Calculated properties

r2SCAN+rVV10 run on zinc blende Al0.75Sc0.25N with C on 4.17% of the anion sites and O on 4.17% of the anion sites, stress-free, one quasi-random Al36Sc12C2N44O2 cell finished: volume per cation site = 22.73 Å³
r2SCAN+rVV10 run on wurtzite-structure Al0.67Sc0.33N containing 8.33 at.% calcium and 8.33 at.% titanium relative to total cations, stress-free, one quasi-random Al24Sc16Ti4Ca4N48 cell finished: volume per cation site = 24.24 Å³, c/a ratio = 1.482, mean internal parameter u = 0.4049
r2SCAN+rVV10 run on wurtzite Zn0.67Mg0.33O with Si on 4.17% of the cation sites and compensating vacancies on 4.17% of the cation sites, stress-free, one quasi-random Zn28Mg16Si2O48 cell finished: volume per cation site = 23.19 Å³, c/a ratio = 1.584, mean internal parameter u = 0.3896
r2SCAN+rVV10 run on rs-AlN with 4.17 cation% Ca and 4.17 cation% Ge, stress-free, one quasi-random Al44Ca2Ge2N48 cell finished: volume per cation site = 16.98 Å³